Computed values

At the r²SCAN level, an alpha-Zr₅Si₄(101) slab (terminated by 2 Si over Zr) shows a vacuum work function of 4.4 eV. According to HSE06, BiSiTe₃ in P-31m, trigonal has a calculated energy band gap of an isolated layer of 1.98 eV. At the r²SCAN level, an Y₄Co₄Ga(100) slab in C2/m, monoclinic (terminated by Y over Y and Co) shows an atom-projected moment m of the Co atoms closest to the surface of 1.48 μ_B. According to r2SCAN+U, a BaMnP₂O₇(010) slab in P2₁/c, monoclinic (terminated by P over O, from the bulk band edges) has an E_vac − E_CBM of 1.1 eV. According to r²SCAN, a Sr₂Rh₅B₄(001) slab in Fmmm, orthorhombic (terminated by a half-occupied layer of Rh over Sr) has a direction-averaged surface stress (tensile positive) of 0.8 N/m. At the r2SCAN with HSE06 band edges level, the point defect Fe_Zn in BaZn(BO₃)F in P-6, hexagonal (in the growth that favours it most) shows a defect formation energy ΔH_D,q (q = +1, E_F = E_V) of -2.46 eV, a defect formation energy ΔH_D,q (q = 0, E_F = E_V) of 0.55 eV and a defect formation energy ΔH_D,q (q = -1, E_F = E_V) of 6.07 eV. At the r2SCAN+rVV10 level, ordered CdSe₀.₅S₀.₅ in P3m1, trigonal shows a heat of formation of -0.7 eV atom⁻¹. According to r²SCAN, a kappa-Hf₉Mo₄Si(0001) slab (terminated by a half-occupied layer of Mo over 3 Hf) has a specific surface energy of 2.5 J m-2. At the r2SCAN+rVV10 with HSE06 band edges level, the point defect O_Te in SbSiTe₃ in R-3, rhombohedral (in the growth that favours it most) shows a ΔH_f (E_F = E_VBM + E_g/2) of 2.38 eV. According to r2SCAN with HSE06 band edges, the point defect F_O in calcite-type ScBO₃ in R-3c, rhombohedral has a trap level E_t − E_v (0/+1) of 5.32 eV and a donor ionization energy (0/+1) of 0.98 eV. According to r²SCAN, Lu3Ga5O12 in Ia-3d has a heat of formation of -2.8 eV atom⁻¹. According to r2SCAN with HSE06 band edges, the point defect V_Mg in Ca₃MgO₄ in Cmmm, orthorhombic has a number of singly occupied orbitals in the -1 charge state of 1 and a number of singly occupied orbitals in the -2 charge state of 0.00. At the r2SCAN with HSE06 band edges level, AgZn2GaSe4 in I-42m shows a p-type doping limit above the VBM of 0.37 eV and an n-type doping limit (E_CBM − E_F) of 0.42 eV. At the r²SCAN level, a Zr₆FeSb₂(10-10) slab in P-62m, hexagonal (terminated by Zr over Sb) shows a specific surface energy of 1.4 J m-2. At the r²SCAN level, a RhTe(10-10) slab in P6₃/mmc, hexagonal (terminated by Te over 2 Rh) shows a vacuum work function of 4.8 eV. At the r²SCAN level, a CuMg₂(PO₄)₂(011) slab in P-1, triclinic (terminated by Mg over O) shows an atom-projected moment m of the Cu atoms closest to the surface of 0.69 μ_B. According to r²SCAN, a statistically disordered mixed crystal of SrMo₀.₅W₀.₅O₄ in I4₁/a, tetragonal has a heat of formation of -2.8 eV atom⁻¹. According to r2SCAN with HSE06 band edges, the point defect Luᵢ in LuAG (Lu₃Al₅O₁₂) (remark: further charges may be stable) has a trap level E_t − E_v (+2/+3) of 4.85 eV, a trap depth E_c − E_t (+2/+3) of 1.79 eV, a trap level E_t − E_v (+1/+2) of 6.01 eV and a trap depth E_c − E_t (+1/+2) of 0.63 eV. At the r²SCAN level, the (100) surface of PtVO4 in I41md (ending in O over PtVO2) shows a specific surface energy of 0.8 J m-2. According to r2SCAN+U+rVV10, a VF₄(20-1) slab in P2₁/c, monoclinic (terminated by F over F, F, V and F, from the bulk band edges) has an ionisation energy of 8.9 eV. According to r2SCAN with HSE06 band edges, the point defect Al_Sn in Sn(SeO₃)₂ in P2₁/c, monoclinic (remark: further charges may be stable) has a zero-phonon line energy E_ZPL for capture of an electron by the defect with charge 0 of 3.75 eV, an E_rel (e⁻ capture at q = 0) of 1.03 eV, an average phonon energy for electron capture in charge state 0 of 69 meV, a lower limit of the Huang-Rhys parameter for electron capture at q = 0 of 14.8, a classical electron capture barrier for charge state 0 of 1.81 eV and an emission maximum assuming radiative electron capture by a center of charge 0 of 2.72 eV. According to HSE06, Cl migration by the interstitial mechanism in ZnTe (zinc-blende, charge +1) (remark: The final single points moved r2SCAN's barrier by -0.15 eV, so it depends on the k-points, or on which electronic state a run finds; this method missed its lab check) has a 3D migration barrier of 0.56 eV. At the r²SCAN level, an Ag₂CdGeS₄(210) slab in Pna2₁, orthorhombic (terminated by Ag over AgS) shows a calculated surface bandgap E_g of 0.99 eV. At the r²SCAN level, Sc₃Cu₄Ge₄ in Immm, orthorhombic shows an atomic volume of 16 Å³/atom.